DFT results

## H elimination from adsorbed cyclo[CH2CH2CH2CH2CH2] to adsorbed cyclo[CH2CH2CH2CH2CH] plus adsorbed H on the Si-terminated NbSi2(10-12) surface
rev-vdW-DF2 results
remark: this method missed its lab check
forward barrier E_a,fwd, referenced to the adsorbed reactant: 1.26 eV
E_TS − E(gas-phase reactant): 0.83 eV

## CH3CHCH(a) → CH3CCH(a) + H(a) on NiSi(111)-Ni/Si
r2SCAN+rVV10//rev-vdW-DF2 results
remark: the same calculation in rev-vdW-DF2 missed its lab check
forward barrier E_a,fwd, referenced to the adsorbed reactant: 1.37 eV

## a-In–Ga–Zn–O with cation ratio In:Ga:Zn = 5:1:3, In atom (bonded to 5 O at 2.08 to 2.37 Å), defect-free, quenched sample 4
HSE06 on r2SCAN geometries results
remark: such values missed their lab check, which had only other elements; a learned potential made the glass
nuclear quadrupole interaction constant C_Q(¹¹⁵In): 168 MHz

## polar orthorhombic (Pca21) HfO2 with Yb on 12.5% of the cation sites and compensating vacancies on 3.12% of the O sites, stress-free, one quasi-random Hf28Yb4O62 cell, uniform polarization reversal with oxygen crossing the cation planes, through Pbcm
r2SCAN+rVV10 results
remark: this method missed its lab check; real films switch at far lower fields
forward-switching intrinsic E_c, from the steepest gradient of the energy–polarization path: 24.4 MV/cm
E_c (intrinsic, max. path slope, backward): 32.3 MV/cm

## SiF3I adsorbed on C54-TiSi2(111) with Si termination
optB88-vdW//rev-vdW-DF2 results
remark: the same calculation in rev-vdW-DF2 missed its lab check
ΔE_ads (negative for stable adsorption): -0.42 eV
formation energy referenced to gas-phase HF, SiH4, HI and H2: -5.01 eV

## A-La2O3, point defect v_O, on the O site with 4 La neighbours at a mean 2.39 Å, net spin 1 μB at charge -1 and 2 μB at charge -2, in a metastable form at charge -1
HISS + one-dimensional multiphonon theory with HSE06 coupling results
remark: one charge is never the lowest (negative U); the spin is unsure; such values missed their lab check badly, and real capture can be far faster
electron capture cross section by direct multiphonon emission at room temperature for the defect in charge state -1: 4.4e-16 cm²

## H/Si(001)-(2×1), H-covered everywhere but the reaction site, reaction AsH2* + H* → AsH* + H2(g) (elimination from an adsorbed fragment; the group's H leaves with the other site's H) at neighbouring atoms of two dimers in one row (Si-AsH2 and Si-H), 2.36 nm² cell
rev-vdW-DF2//r2SCAN+rVV10 results
remark: not checked against measurements
reaction energy to the separated products at the best site found: 1.07 eV

## InGaZnO4 (amorphous, quench rate = 3 K/ps), O atom (bonded to 1 Ga and 2 Zn; 3.63 Å from the defect) at interstitial H (charge -1; as a hydroxyl; nearest metals Ga at 2.4 Å, In at 2.4 Å, Zn at 2.4 Å, In at 2.7 Å and Ga at 3.4 Å)
DFT-r2SCAN results
remark: such values missed their lab check; a learned potential made the glass; metals trap two of the electrons, and in HSE06 such forms are almost never as stable as charge +1; includes a lasting rearrangement of the glass
electric quadrupole coupling constant C_Q of the O-17 nucleus: 3.05 MHz
asymmetry η_Q of the quadrupole coupling tensor: 0.49

## adsorbed CH3CHC(O)CHCCHC on Ru(0001)
RPBE//rev-vdW-DF2 results
remark: the same calculation in rev-vdW-DF2 missed its lab check
energy of formation from CH4(g), H2O(g) and H2(g): 8.84 eV

## alpha-BeO, point defect Ti_Be
DFT-r2SCAN results
remark: the spin is unsure
no. of unpaired e⁻ (charge +2): 0.0
no. of unpaired e⁻ (charge +1): 1
no. of unpaired e⁻ (charge 0): 2
no. of unpaired e⁻ (charge -1): 3
no. of unpaired e⁻ (charge -4): 0.0
on-site magnetic moment of Ti in the +1 charge state, integrated over the PAW sphere: 0.89 μ_B

## wurtzite-structure AlN with 8.33% of its cation sites occupied by Lu, (0001) film at +2% biaxial strain, one quasi-random Al44Lu4N48 cell, uniform polarization reversal through the layered hexagonal structure
HSE06 on r2SCAN+rVV10 geometries results
remark: not checked against measurements
energy barrier for polarization reversal: 263.3 meV per formula unit

## 4H-SiC, point defect W_i, net spin 1 μB at charge +3 and 0 μB at charge +2
DD-r2SCAN results
remark: such barriers missed their lab check, and real ones can be far lower
E_b,p (classical, CC diagram, q = +2 before capture): 0.08 eV
Marcus barrier for hole capture in charge state +2: 0.05 eV

## Pb2BiAuTe2S3 (Pmmn), r2SCAN structure, axes a < c < b
LAK + Boltzmann transport with a constant relaxation time results
remark: the same calculation in r2SCAN missed its lab check on Hall coefficients for a constant mean free path; without dispersion, so weakly bound layers or chains may lie too far apart; so anisotropic that a polycrystal's value can lie far from the mean; numerically unsure, as it hardly conducts in one direction
295 K ordinary Hall coeff. (low field, B along a, − for electrons, + for holes): -6.46 ×10⁻¹⁰ m³/C
ordinary R_H at 295 K (H ∥ b, low-field limit, negative if electron-like): 1.19 ×10⁻¹⁰ m³/C
normal Hall coefficient at 295 K in a weak magnetic field parallel to c (negative for n-type conduction): -35.1 ×10⁻¹⁰ m³/C
directional mean of the ordinary Hall coefficient for ω_cτ ≪ 1 at 295 K (R_H < 0 for electrons): -13.5 ×10⁻¹⁰ m³/C

## Pca2₁ Hf0.5Zr0.5O2 with 6.25% Ge on the cation sites, clamped to the polar phase's (001) plane at -3% biaxial strain, in its own lowest orientation, one quasi-random Hf15Zr15Ge2O64 cell
r2SCAN+rVV10 results
remark: not checked against measurements
total energy difference with respect to the Pca2_1 ferroelectric film: -51.5 meV per formula unit

## polar orthorhombic HfO2 (Pca21), point defect Mg_Hf, with the pure elements as reservoirs
DFT-HSE06 results
remark: a hybrid suits this metal reservoir poorly; not checked against measurements
formation energy ΔE_f with the Fermi level at the center of the bandgap: 4.04 eV
thermodynamically stable charge state at E_F = E_VBM + E_g/2: -2 e
E_form at the VBM (q = +1): 6.61 eV
E_form at the VBM (q = 0): 7.34 eV
E_form at the VBM (q = -2): 10.12 eV

## a-In–Ga–Zn–O with cation ratio In:Ga:Zn = 4:2:3, O atom (bonded to 3 In and 1 Zn; 2.70 Å from the defect) at interstitial H (charge +1; as a hydroxyl; nearest metals Zn at 2.4 Å, In at 2.5 Å, Zn at 2.5 Å, In at 2.6 Å and In at 2.6 Å)
DFT-r2SCAN results
remark: such values missed their lab check; a learned potential made the glass
electric quadrupole coupling constant C_Q of the O-17 nucleus: 2.34 MHz
asymmetry η_Q of the quadrupole coupling tensor: 0.40

## an isolated pair of neutral Cl and Hf atoms, lowest electronic state found, spin-unrestricted
scalar-relativistic r2SCAN results
net unpaired electron count at an internuclear distance of 1.3 Å: 1
net unpaired electron count at an internuclear distance of 1.4 Å: 1
net unpaired electron count at an internuclear distance of 1.5 Å: 1
net unpaired electron count at an internuclear distance of 1.6 Å: 1
net unpaired electron count at an internuclear distance of 1.8 Å: 1
net unpaired electron count at an internuclear distance of 2 Å: 1

## Co(0001) (clean surface), reaction C4H9S* + H2O → BuSH + OH* at a full inhibitor layer of butanethiol (bound by BuSH → C4H9S* + ½ H2; 6.1 per nm²), 1.47 nm² cell, gas at 10 Pa
transition-state theory on rev-vdW-DF2//r2SCAN+rVV10 results
remark: r2SCAN+rVV10 missed its lab check on layers' densities and losses; a higher saddle may lie on the way
lg of the reactive collision probability at the surface at 250 °C: -18.5

## aqueous conversion of [Ni(C7H5N2)(H2O)5]⁺ (octahedral, triplet, ligand bound by 1 ring N) to [Ni(C7H6N2)(OH)(H2O)3]⁺ (square pyramidal, triplet, ligand bound by 1 ring N, protonated at ring N), balanced by liquid water; ligand, in any protonation state: benzimidazole
ωB97M-V/SMD//B3LYP-D4 with no outer waters results
remark: not checked against measurements
ΔG⦵ at 25 °C: 15.6 kJ/mol

## adsorbed NH3 on Mo(111)
detailed balance with unit sticking on optB88-vdW//rev-vdW-DF2 results
remark: the same calculation in rev-vdW-DF2 missed its lab check on binding energies
common logarithm of the desorption rate coefficient k_des in s⁻¹ at 200 °C: 4.3
common logarithm of the desorption rate coefficient k_des in s⁻¹ at 300 °C: 6.1
common logarithm of the desorption rate coefficient k_des in s⁻¹ at 400 °C: 7.3

## SiOₓ glass (x = 1.75, simulated as Si40O70), reaction Si-O + H2O → Si-OH + H-O of one molecule with one Si-O bond, at one 1.63 Å bond picked as typical, with the attacked Si bonded to 4 O, and the leaving O to 2 Si at an angle of 139° to the bond
transition-state theory on r2SCAN+rVV10 results
remark: not checked against measurements; the glass is a bond-switching model; may be several orders of magnitude too high; the highest of 2 saddles; rough, as the saddle's unstable mode wasn't resolved; a higher saddle may lie on the way; no tunnelling or back reaction
intrinsic rate constant at 25 °C with the molecule in place at the bond (log10 of the value in s⁻¹): -23.7
decadic logarithm of the rate in s⁻¹, normalised per bond, with the dissolved molecules in equilibrium with 1 bar of gas at 25 °C: -23.7

## GaN(10-10) surface without adsorbates, reaction Zn (adatom) + Ga (top layer) → Zn (top layer) + Ga (adatom) (an adatom's exchange into the top layer), 1.32 nm² cell
RPBE//r2SCAN+rVV10 results
remark: not checked against measurements
activation barrier: 1.22 eV
activation energy of the reverse reaction: 1.37 eV

## otherwise H-terminated Si0.75Ge0.25(001)-(2×1), coherently strained to Si (−1.0% strain), reaction Cl* + H* → HCl(g) (recombinative desorption) at the two atoms of one dimer (Ge-Cl and Ge-H), 2.36 nm² cell
r2SCAN+rVV10 results
remark: not checked against measurements; one random arrangement of the alloy
ΔE_rxn (separated products): 2.17 eV
ΔE_rxn (adsorbed products, before desorption): 1.86 eV
desorption energy E_des (gaseous product): 0.31 eV

## InF3 + SiH2Cl2 → InClF2 + SiH2ClF (gas-phase ligand exchange)
PBE0-D3(BJ)//ωB97X-D3(BJ) results
remark: not checked against measurements
H(products) − H(reactants) at 298 K: -102.4 kJ/mol

## Zr5Ir3 (P63/mcm), r2SCAN structure
HSE06 + Boltzmann transport with a constant mean free path results
remark: the same calculation in r2SCAN missed its lab check; so anisotropic that a polycrystal's value can lie far from the mean
1/(e·abs(mean R_H)) at 295 K: 1.89 ×10²² cm⁻³
Hall-effect mobility at 295 K per nm of carrier mean free path: 1.73 cm² V⁻¹ s⁻¹

## gas-phase dissociative ionization e⁻ + SnH2(OMe) → SnH(OMe)⁺ + H + 2 e⁻
B2GP-PLYP-D3(BJ)//ωB97X-D3(BJ) results
remark: not checked against measurements
thermochemical threshold at 0 K: 9.90 eV

## Ge(GeH3)(OH)2-H + HO2⁻ reaction (aqueous Ge–H oxidation, Ge cluster model), 3 further explicit waters, etchant at 1 mol/L, multistep oxidation
PBE0-D3(BJ)/SMD//B3LYP-D4 results
remark: this method missed its lab check; ωB97M-V's barriers for Ge and SiGe are far above those from measured etch rates
Gibbs free energy barrier at 25 °C (largest rise from the reactants or any preceding minimum): 91.4 kJ/mol
log10 of the per-bond transition state theory rate in s⁻¹ at 25 °C in 1 M etchant: -3.2

## gas-phase oxidative addition WCp2 + NH3 → WH(NH2)Cp2
transition-state theory with Eckart tunneling on ωB97M-V//ωB97X-D3(BJ) results
remark: this method missed its lab check on rates; needs a change of spin, so may be far slower; may be far slower at low pressure; strong spin-orbit coupling is left out
log10 k (k in cm³ molecule⁻¹ s⁻¹, 100 °C, singlet path, high-pressure limit): -20.0
log10 k (k in cm³ molecule⁻¹ s⁻¹, 200 °C, singlet path, high-pressure limit): -18.8
log10 k (k in cm³ molecule⁻¹ s⁻¹, 300 °C, singlet path, high-pressure limit): -18.0
log10 k (k in cm³ molecule⁻¹ s⁻¹, 400 °C, singlet path, high-pressure limit): -17.3

## amorphous Al2O3 film surface carrying 7.2 fluorine atoms per nm², reaction Al(NMe2)2* + F* + Ga(NMe2)3(g) → Al(NMe2)3* + GaF(NMe2)2(g) at a top Al atom (originally bonded to 2 O and 2 F), 1.11 nm² cell
HSE06-D3(BJ)//r2SCAN+rVV10 results
remark: not checked against measurements; a state may be metastable; one patch of a glass that a learned potential made; the surface is metastable, as it has a lower form
energy change on ligand uptake: 0.34 eV

## Hf0.5Zr0.5O2 in the polar orthorhombic Pca2_1 structure with Y replacing 3.12% and Gd replacing 3.12% of the cations, charge-balanced by vacancies on 1.56% of the O sites, stress-free, one quasi-random Hf15Zr15YGdO63 cell, uniform polarization reversal through the tetragonal structure
r2SCAN+rVV10 results
mean anion–cation relative displacement: 0.535 Å
effective charge of an anion over its travel: -1.96 e

## SF6 on H-terminated Si0.5Ge0.5(100)-(2×1), with one H per dimer atom, coverage 0.82 per nm², reacted: split into SF4 (unbound) and 2 × F (on Si), 2 S-F bonds opened
ωB97M-V//r2SCAN+rVV10 results
remark: not checked against measurements; one random arrangement of the alloy; other products may be lower
reactive chemisorption energy, gas-phase reference (negative = exothermic): -3.94 eV

## amorphous MoO3 with an OH density of 4.1 nm⁻², as a model of native Mo oxide, reaction O-H* + Hf(MeCp)2Me(OMe) → O-Hf(MeCp)2Me* + MeOH (Hf(MeCp)2Me(OMe) = methoxo(methyl)bis(methylcyclopentadienyl)hafnium), 1.46 nm² cell
HSE06-D3(BJ)//r2SCAN+rVV10 results
remark: r2SCAN+rVV10 missed its lab check on barriers; a lower, reacted state exists; an electron probably moves on adsorption; from a constrained structure, not a true saddle; one patch of a glass that a learned potential made
activation barrier from the adsorbed state: 0.10 eV